Simulation summary

Formula; Space group; Method; Result
Ta7Se12; C2/m; r²SCAN+rVV10; "Ta 5d projected DOS at the Fermi level (states/eV per Ta atom) 0.78; Se 4p projected DOS at the Fermi level (states/eV per Se atom) 0.12"
CaIn6Ga; P4/mmm; r2SCAN meta-GGA; "Ca 3d projected DOS at the Fermi level (states/eV per Ca atom) 0.40; In 5s projected DOS at the Fermi level (states/eV per In atom) 0.099; In 5p projected DOS at the Fermi level (states/eV per In atom) 0.29; Ga 4s projected DOS at the Fermi level (states/eV per Ga atom) 0.089; Ga 4p projected DOS at the Fermi level (states/eV per Ga atom) 0.24"
BiCu2O3; C2/m; r²SCAN+U; "Bi 6s projected DOS at the Fermi level (states/eV per Bi atom) 0.001; Bi 6p projected DOS at the Fermi level (states/eV per Bi atom) 0.005; Cu 3d projected DOS at the Fermi level (states/eV per Cu atom) 0.062; O 2p projected DOS at the Fermi level (states/eV per O atom) 0.024"
Mg5Ag4Sn; P4/mmm; r2SCAN meta-GGA; "Ag 4d projected DOS at the Fermi level (states/eV per Ag atom) 0.024; Sn 5s projected DOS at the Fermi level (states/eV per Sn atom) 0.072; Sn 5p projected DOS at the Fermi level (states/eV per Sn atom) 0.37"
YPdP; P6_3/mmc; r2SCAN meta-GGA; "Y 4d projected DOS at the Fermi level (states/eV per Y atom) 0.46; Pd 4d projected DOS at the Fermi level (states/eV per Pd atom) 0.074; P 3p projected DOS at the Fermi level (states/eV per P atom) 0.097"
TaMn4Pt15; P4/mmm; r2SCAN meta-GGA; "Ta 5d projected DOS at the Fermi level (states/eV per Ta atom) 0.33; Mn 3d projected DOS at the Fermi level (states/eV per Mn atom) 0.16; Pt 5d projected DOS at the Fermi level (states/eV per Pt atom) 0.70"
Mo2Ni3Si; P6_3/mmc; r2SCAN meta-GGA; "Mo 4d projected DOS at the Fermi level (states/eV per Mo atom) 0.90; Ni 3d projected DOS at the Fermi level (states/eV per Ni atom) 0.68; Si 3p projected DOS at the Fermi level (states/eV per Si atom) 0.15"
ZrPd8Al2; C2/m; r2SCAN meta-GGA; "Zr 4d projected DOS at the Fermi level (states/eV per Zr atom) 0.89; Pd 4d projected DOS at the Fermi level (states/eV per Pd atom) 0.23; Al 3p projected DOS at the Fermi level (states/eV per Al atom) 0.39"
Ti4C3S; P6_3/mmc; r2SCAN meta-GGA; "Ti 3d projected DOS at the Fermi level (states/eV per Ti atom) 0.35; C 2p projected DOS at the Fermi level (states/eV per C atom) 0.030; S 3p projected DOS at the Fermi level (states/eV per S atom) 0.026"
Y5Ir2; C2/c; r2SCAN meta-GGA; "Y 4d projected DOS at the Fermi level (states/eV per Y atom) 0.99; Ir 5d projected DOS at the Fermi level (states/eV per Ir atom) 0.19"
Ti4AlSnN2; P-6m2; r2SCAN meta-GGA; "Ti 3d projected DOS at the Fermi level (states/eV per Ti atom) 0.78; Al 3p projected DOS at the Fermi level (states/eV per Al atom) 0.13; Sn 5s projected DOS at the Fermi level (states/eV per Sn atom) 0.009; Sn 5p projected DOS at the Fermi level (states/eV per Sn atom) 0.14; N 2p projected DOS at the Fermi level (states/eV per N atom) 0.047"
Ti2WGa2; P4/mbm; r2SCAN meta-GGA; "Ti 3d projected DOS at the Fermi level (states/eV per Ti atom) 0.80; W 5d projected DOS at the Fermi level (states/eV per W atom) 0.83; Ga 4s projected DOS at the Fermi level (states/eV per Ga atom) 0.002; Ga 4p projected DOS at the Fermi level (states/eV per Ga atom) 0.10"
La2Sc4Sn3O2; I4/mmm; r2SCAN meta-GGA; "La 5d projected DOS at the Fermi level (states/eV per La atom) 0.39; La 4f projected DOS at the Fermi level (states/eV per La atom) 0.065; Sc 3d projected DOS at the Fermi level (states/eV per Sc atom) 0.55; Sn 5s projected DOS at the Fermi level (states/eV per Sn atom) 0.004; Sn 5p projected DOS at the Fermi level (states/eV per Sn atom) 0.10; O 2p projected DOS at the Fermi level (states/eV per O atom) 0.026"
BaAg2Zn3; C2/m; r2SCAN meta-GGA; "Ba 5d projected DOS at the Fermi level (states/eV per Ba atom) 0.75; Ag 4d projected DOS at the Fermi level (states/eV per Ag atom) 0.036; Zn 3d projected DOS at the Fermi level (states/eV per Zn atom) 0.005"
LaYAl2; Amm2; r2SCAN meta-GGA; "La 5d projected DOS at the Fermi level (states/eV per La atom) 0.86; La 4f projected DOS at the Fermi level (states/eV per La atom) 0.053; Y 4d projected DOS at the Fermi level (states/eV per Y atom) 0.86; Al 3p projected DOS at the Fermi level (states/eV per Al atom) 0.41"
TiMoGe4; Cmmm; r2SCAN meta-GGA; "Ti 3d projected DOS at the Fermi level (states/eV per Ti atom) 0.94; Mo 4d projected DOS at the Fermi level (states/eV per Mo atom) 0.58; Ge 4s projected DOS at the Fermi level (states/eV per Ge atom) 0.028; Ge 4p projected DOS at the Fermi level (states/eV per Ge atom) 0.14"
Rb2Cr3As3; Amm2; r2SCAN meta-GGA; "Cr 3d projected DOS at the Fermi level (states/eV per Cr atom) 0.33; As 4s projected DOS at the Fermi level (states/eV per As atom) 0.007; As 4p projected DOS at the Fermi level (states/eV per As atom) 0.19"
PaMnFeP2; I-4m2; r2SCAN meta-GGA; "Pa 6d projected DOS at the Fermi level (states/eV per Pa atom) 0.21; Pa 5f projected DOS at the Fermi level (states/eV per Pa atom) 1.03; Mn 3d projected DOS at the Fermi level (states/eV per Mn atom) 0.35; Fe 3d projected DOS at the Fermi level (states/eV per Fe atom) 0.24; P 3p projected DOS at the Fermi level (states/eV per P atom) 0.051"
Ag7Au3Sb; P3m1; r2SCAN meta-GGA; "Ag 4d projected DOS at the Fermi level (states/eV per Ag atom) 0.044; Au 5d projected DOS at the Fermi level (states/eV per Au atom) 0.084; Sb 5s projected DOS at the Fermi level (states/eV per Sb atom) 0.073; Sb 5p projected DOS at the Fermi level (states/eV per Sb atom) 0.58"
CaInGa; P-6m2; r2SCAN meta-GGA; "Ca 3d projected DOS at the Fermi level (states/eV per Ca atom) 0.11; In 5s projected DOS at the Fermi level (states/eV per In atom) 0.016; In 5p projected DOS at the Fermi level (states/eV per In atom) 0.063; Ga 4s projected DOS at the Fermi level (states/eV per Ga atom) 0.018; Ga 4p projected DOS at the Fermi level (states/eV per Ga atom) 0.069"
YMnGe3; P6_3/mmc; r2SCAN meta-GGA; "Y 4d projected DOS at the Fermi level (states/eV per Y atom) 0.42; Mn 3d projected DOS at the Fermi level (states/eV per Mn atom) 0.54; Ge 4s projected DOS at the Fermi level (states/eV per Ge atom) 0.085; Ge 4p projected DOS at the Fermi level (states/eV per Ge atom) 0.23"
Tl3Sc2CrTe6; C2/m; r²SCAN+rVV10; "Tl 6s projected DOS at the Fermi level (states/eV per Tl atom) 0.019; Tl 6p projected DOS at the Fermi level (states/eV per Tl atom) 0.061; Sc 3d projected DOS at the Fermi level (states/eV per Sc atom) 0.059; Cr 3d projected DOS at the Fermi level (states/eV per Cr atom) 0.42; Te 5s projected DOS at the Fermi level (states/eV per Te atom) 0.011; Te 5p projected DOS at the Fermi level (states/eV per Te atom) 0.074"
Ac3Al4Si6; P-3m1; r2SCAN meta-GGA; "Ac 6d projected DOS at the Fermi level (states/eV per Ac atom) 0.50; Ac 5f projected DOS at the Fermi level (states/eV per Ac atom) 0.11; Al 3p projected DOS at the Fermi level (states/eV per Al atom) 0.13; Si 3p projected DOS at the Fermi level (states/eV per Si atom) 0.15"
La2CoAg; Amm2; r2SCAN meta-GGA; "La 5d projected DOS at the Fermi level (states/eV per La atom) 0.81; La 4f projected DOS at the Fermi level (states/eV per La atom) 0.082; Co 3d projected DOS at the Fermi level (states/eV per Co atom) 0.32; Ag 4d projected DOS at the Fermi level (states/eV per Ag atom) 0.027"
Fe3Ge2; R-3m; r2SCAN meta-GGA; "Fe 3d projected DOS at the Fermi level (states/eV per Fe atom) 0.62; Ge 4s projected DOS at the Fermi level (states/eV per Ge atom) 0.022; Ge 4p projected DOS at the Fermi level (states/eV per Ge atom) 0.25"
MgAgAu2Zn2; P-3m1; r2SCAN meta-GGA; "Ag 4d projected DOS at the Fermi level (states/eV per Ag atom) 0.036; Au 5d projected DOS at the Fermi level (states/eV per Au atom) 0.046; Zn 3d projected DOS at the Fermi level (states/eV per Zn atom) 0.005"
Cs3NaMn2Cl9; P-3m1; r²SCAN+U+rVV10; "Mn 3d projected DOS at the Fermi level (states/eV per Mn atom) 0.38; Cl 3p projected DOS at the Fermi level (states/eV per Cl atom) 0.17"
RhPd2Cu; R3m; r2SCAN meta-GGA; "Rh 4d projected DOS at the Fermi level (states/eV per Rh atom) 1.73; Pd 4d projected DOS at the Fermi level (states/eV per Pd atom) 0.90; Cu 3d projected DOS at the Fermi level (states/eV per Cu atom) 0.27"
La8SnBi3Te4; R-3m; r²SCAN+rVV10; "Te 5s projected DOS at the Fermi level (states/eV per Te atom) 0.003; Te 5p projected DOS at the Fermi level (states/eV per Te atom) 0.061"
TiVCo; Cmcm; r2SCAN meta-GGA; "Ti 3d projected DOS at the Fermi level (states/eV per Ti atom) 0.72; V 3d projected DOS at the Fermi level (states/eV per V atom) 0.77; Co 3d projected DOS at the Fermi level (states/eV per Co atom) 0.27"
Pd8AlSb2; C2/m; r2SCAN meta-GGA; "Pd 4d projected DOS at the Fermi level (states/eV per Pd atom) 0.24; Al 3p projected DOS at the Fermi level (states/eV per Al atom) 0.32; Sb 5s projected DOS at the Fermi level (states/eV per Sb atom) 0.054; Sb 5p projected DOS at the Fermi level (states/eV per Sb atom) 0.43"
MgCo2IrC; P4/mmm; r2SCAN meta-GGA; "Co 3d projected DOS at the Fermi level (states/eV per Co atom) 0.46; Ir 5d projected DOS at the Fermi level (states/eV per Ir atom) 0.24; C 2p projected DOS at the Fermi level (states/eV per C atom) 0.10"